r2SCAN+rVV10 predicts that Bi2InTe3 (P-3m1) has a D_calc of 7.61 g/cm³, an energy above the convex hull of competing phases of 31 meV atom⁻¹, a cohesive energy per atom of 2.81 eV/atom and a total density of states (TDOS) at EF of 0.22 per eV per atom.
r²SCAN predicts that MoGe2 (Fddd) has a D_calc of 8.72 g/cm³, a cohesive energy per atom of 4.46 eV/atom and a total density of states (TDOS) at EF of 0.084 per eV per atom. When MoGe2 (β, MoSi2 type, I4/mmm) is measured, the density is 8.91 g/cm³ (X-ray).
r2SCAN+rVV10 predicts that GaTiSbO6 (P321) has a D_calc of 6.00 g/cm³, an energy above the convex hull of competing phases of 30 meV atom⁻¹ and a cohesive energy per atom of 5.44 eV/atom.
r²SCAN predicts that Re9Os9B2 (Pmm2) has a D_calc of 20.90 g/cm³, an energy above the convex hull of competing phases of 31 meV atom⁻¹, a cohesive energy per atom of 7.68 eV/atom and a total density of states (TDOS) at EF of 0.49 per eV per atom.
r2SCAN+rVV10 predicts that Sn2Mo3O8 (R3m) has a D_calc of 5.66 g/cm³ and a cohesive energy per atom of 5.59 eV/atom.
GGA-PBEsol gives PrH3 (C2/m) a D_calc of 5.94 g/cm³ and an energy above the convex hull of competing phases of 10 meV atom⁻¹. Experiment gives PrH3 (fcc, Fm-3m) a density of 5.81 g/cm³.
r²SCAN predicts that Ba2Ir2S5 (R-3m) has a D_calc of 6.92 g/cm³, an energy above the convex hull of competing phases of 364 meV atom⁻¹, a cohesive energy per atom of 4.68 eV/atom and a total density of states (TDOS) at EF of 0.28 per eV per atom.
r2SCAN+rVV10 gives BiSc3O6 (P2_12_12_1) a D_calc of 5.79 g/cm³, an energy above the convex hull of competing phases of 46 meV atom⁻¹ and a cohesive energy per atom of 6.45 eV/atom.